DFT results

Formula  Space group  Theory  Formation energy [eV/atom]
La₃Ag₂Ga  P3̄m1  r2SCAN  -0.39
LaEuPd₄Si₄  P4/mmm  r2SCAN  -0.90
Li₃Ta₃TeO₁₂  P1  r2SCAN  -2.54
La4AuGaO  Cmcm  r2SCAN  -1.31
ScNi₄Al₃  R3̄m  r2SCAN  -0.62
MgCr₇(SO₄)₁₂  P1  r²SCAN+U  -1.80
Sc₄FeAl₃  P4/mmm  r2SCAN  -0.36
Mg5IrAu  P4/mmm  r2SCAN  -0.37
LiBa₂PaS₅  Cmc2₁  r²SCAN+rVV10  -2.08
BaBi₂US₆  R3̄  r²SCAN+rVV10  -1.18
Fe4GaSb12  Im-3  r2SCAN  0.07
VCrFe₆  Pm3̄  r2SCAN  0.03